First-principles data

| compound | symmetry | functional | bulk modulus [GPa] |
|---|---|---|---|
| PbSi3C4 | P3m1 | LDA | 192 |
| Ga2InBiO6 | P-3m1 | LDA | 181 |
| In2PF | P4/nmm | SevenNet-l3i5 (machine-learned potential) | 49 |
| SnTlCsF6 | P3m1 | SevenNet-l3i5 (machine-learned potential) | 11 |